DFT results

At the r²SCAN level, orthorhombic GaY2 (Pnma, #62) shows a worst-axis resistivity scaling figure of merit ρ0 × λ of 42.2 ×10⁻¹⁶ Ω m² and a current spin polarisation P of 65 %. At the r²SCAN level, orthorhombic NiNbTa (Ima2, #46) shows a 11 component of the elastic stiffness tensor in Voigt notation of 364 GPa, a 12 component of the elastic stiffness tensor in Voigt notation of 142 GPa, a 13 component of the elastic stiffness tensor in Voigt notation of 142 GPa, a 22 component of the elastic stiffness tensor in Voigt notation of 323 GPa, a 23 component of the elastic stiffness tensor in Voigt notation of 189 GPa and a 33 component of the elastic stiffness tensor in Voigt notation of 323 GPa. According to r²SCAN, monoclinic Sn5In6 (C2/m, #12) has a ⟨V_Bader⟩(In) of 26.4 Å^3 and a ⟨V_Bader⟩(Sn) of 29.0 Å^3. According to r2SCAN+rVV10, Sr3CaPd2 (C2/m) has an E_f of -0.43 eV per atom. At the r²SCAN level, monoclinic AlGa3Mg3 (C2/m, #12) shows a plasma frequency ωp of 4.95 eV, a √⟨v_F²⟩ of 8.31 ×10⁵ m/s, a ρλ of 17.5 ×10⁻¹⁶ Ω m², a ħω_p,min of 3.65 eV, a maximum plasma frequency of 5.94 eV and a product of bulk resistivity and mean free path (ρ0λ) along the optimal axis of 13.0 ×10⁻¹⁶ Ω m². At the r²SCAN level, TaPt9Cu2 (P4/mmm) shows a shortest Pt–Cu distance of 2.70 Å, a dNN(Pt–Pt) of 2.74 Å and a shortest Ta–Pt distance of 2.76 Å. According to r²SCAN, Ag2Mg(SeO3)2 (C2/m) (remark: elastically unstable) has a 46 component of the elastic stiffness tensor in Voigt notation of -11.4 GPa. According to HSE06, monoclinic C2H10AlN (P2_1/c, #14) has a calculated Eg^dir of 6.33 eV and a calculated fundamental gap including spin–orbit effects of 6.33 eV.